crystal, space group, system, method, remark, substitution energy [eV]
brownmillerite C2A, -, "Ta_Al defect (4-fold site), 1 in 8", DFT (LDA), doubtful: it includes the strain energy of another functional's geometry, 4.0
TaNaN2, "I-42d, No. 122", "Si_N defect, 1 in 16", DFT (r2SCAN), -, 4.9
RuLa2Ca2, "P2/m, No. 10", "Fe_Ru defect, 1 in 6", SevenNet-0 (machine-learned potential), -, 1.5
Ta2CN, "P-3m1, No. 164", "P_N defect, 1 in 8", PET-MAD-S 1.6 (machine-learned potential), -, 1.5
AlCo2Mn, "P4/mmm, No. 123", "Cd_Al defect, 1 in 8", hybrid DFT (HSE06), doubtful: it includes the strain energy of another functional's geometry, 0.9
La2BiO2, I4/mmm, "Ti substituting for La, 1 in 10", DFT-PBEsol, -, 2.3
Y8C3NS4, "R-3m, No. 166", "P_S defect (site 2 of 2), 1 in 8", r²SCAN+rVV10+SOC, doubtful: it includes the strain energy of another functional's geometry, 1.9
pyrochlore lanthanum stannate, -, "Si_O defect (next to 2 Sn), 1 in 28", hybrid DFT (HSE06), -, 9.3
ZrLaSi, "P4/nmm, No. 129", "Ta_Zr defect, 1 in 8", optPBE-vdW, doubtful: it includes the strain energy of another functional's geometry, 0.4
RhCaN, "P4_2/mmc, No. 131", "Al_Rh defect, 1 in 8", PET-OMat-S (machine-learned potential), -, -0.4
stannite SnCdCu2Te4, -, "Hg_Cd defect, 1 in 4", r²SCAN+SOC, -, 0.6
Zn3PbS4, "P-43m, No. 215", "Li_Zn defect, 1 in 12", DFT-PBEsol, -, -1.0
MoTa5N6, "P31m, No. 157", "C_N defect (next to 5 Ta), 1 in 18", DFT (r2SCAN), -, 1.0
Zn2SiO4-V, Imma, "Ge substituting for Si, 1 in 4", BLYP, doubtful: it includes the strain energy of another functional's geometry, 3.4
TiNi3Si8, R-3m, "Pd substituting for Ni (site 2 of 2), 1 in 12", r²SCAN+rVV10, -, 0.9
potassium germanium trichloride, "P2_1/m, No. 11", "Ga_Ge defect, 1 in 6", hybrid DFT (HSE06), -, 0.1
CuCo9WTa, "R3m, No. 160", "Ti_Ta defect, 1 in 4", r²SCAN+rVV10, doubtful: it includes the strain energy of another functional's geometry, -0.5
RuLaBa2O6, "R-3, No. 148", "Y_La defect, 1 in 4", AM05, not the ground state; doubtful: it includes the strain energy of another functional's geometry, -0.5
RhSi2, "C2/m, No. 12", "Au_Rh defect (site 2 of 2), 1 in 12", MS-PBEl, doubtful: it includes the strain energy of another functional's geometry, 1.7
SnInZr2, "P4/mmm, No. 123", "Cd_In defect, 1 in 8", hybrid DFT (HSE06), doubtful: it includes the strain energy of another functional's geometry, 0.3
Nb4Ti2N3, "Cm, No. 8", "Sb_Nb defect (site 3 of 3), 1 in 12", PET-OMat-S (machine-learned potential), -, 2.9
Pd3CoSi4, "Pm, No. 6", "Al_Co defect, 1 in 4", WC, doubtful: it includes the strain energy of another functional's geometry, 1.8
Cu2Sb-type manganese aluminum germanide, "P4/nmm, No. 129", "As_Al defect, 1 in 8", DFT (r2SCAN), -, 1.2
Pd3Ni4Ge4, Imm2, "Si substituting for Ge (9-fold site), 1 in 12", DFT (r2SCAN), -, -0.6